Computed values

DFT-r2SCAN predicts that ZnCu2SiTe2S2 in Fmm2 has a largest longitudinal component of the piezoelectric stress tensor in any direction of 0.19 C m⁻², a maximum longitudinal piezoelectric coefficient d33* of 2.2 pC/N, a max. piezo charge constant d (shear mode) of 2.2 pC/N, a hydrostatic piezoelectric strain coefficient (magnitude) of 1.8 pC/N, a maximum longitudinal piezoelectric voltage coefficient g33* of 23.8 mV m/N and a square of the maximum thickness-mode electromechanical coupling factor of 0.4 %.
r2SCAN+U gives Cs4CdNi3F12 in R-3m a one-dimensional rms displacement of Cs atoms at 0 K of 0.044 Å, a one-dimensional rms displacement of Cd atoms at 0 K of 0.037 Å, a one-dimensional rms displacement of Ni atoms at 0 K of 0.042 Å and a one-dimensional rms displacement of F atoms at 0 K of 0.066 Å.
DFT-HSE06 predicts that cubic BaF2 has an optical permittivity ε_opt of 2.20, a real part of the refractive index of 1.48, a linear birefringence of 0.000, a normal-incidence reflectivity from ε∞ of 0.038 and a clamped-ion polarisability of 4.06 Å³ per formula unit. Experimentally, it has an electronic permittivity of 2.17 (fluorite, 298 K) and a refractive index of 1.475 (cubic, at 589 nm).
r2SCAN+rVV10 gives chalcopyrite AlInAs2 in I-42d (remark: without LO-TO splitting) a highest-frequency Γ mode without LO–TO splitting of 359 cm⁻¹.